DFT results

| crystal | symmetry | case | functional | remark | result |
|---|---|---|---|---|---|
| beta-Ga2O3 | C2/m | Li on Ga's site next to Ti on Ga's site, charge 0, spin 1/2, on the Ga site with 4 O at a mean 1.84 Å and the Ga site with 6 O at a mean 2.00 Å, about C1 symmetry, nucleus: Ti with 6 O at 1.75 to 2.21 Å, part of the defect, 4.52 Å from the atom with the most spin | r2SCAN on HSE06 geometries | not checked against measurements | quadrupole coupling eQVzz/h of ⁴⁷Ti -35.3 MHz |
| rutile O<sub>2</sub>Ti | P4<sub>2</sub>/mnm, #136 | Ir<sub>Ti</sub> defect, charge +2, spin 3/2, about D2h symmetry, nucleus: Ti with 6 O at 1.86 to 2.06 Å, 3.06 Å from the atom with the most spin, mean of 2 alike | r2SCAN on HSE06 geometries | not checked against measurements | quadrupole coupling eQVzz/h of ⁴⁷Ti 10.5 MHz |
| HfO<sub>4</sub>Si | I4<sub>1</sub>/amd, #141 | La<sub>Hf</sub>–Ti<sub>Hf</sub> complex, charge +1, spin 1, about C1 symmetry, nucleus: Ti with 7 O at 1.91 to 2.10 Å, part of the defect, 3.03 Å from the atom with the most spin | r2SCAN on HSE06 geometries | not checked against measurements | quadrupole coupling eQVzz/h of ⁴⁷Ti -15.0 MHz |
| hexagonal La<sub>2</sub>O<sub>3</sub> | P-3m1, #164 | Ti<sub>La</sub> defect, charge 0, spin 1/2, about Cs symmetry, nucleus: Ti with 4 O at 1.91 to 2.03 Å, part of the defect and with the most spin | HSE06 | not checked against measurements | quadrupole coupling eQVzz/h of ⁴⁷Ti -36.5 MHz; field-gradient asymmetry η 0.42 |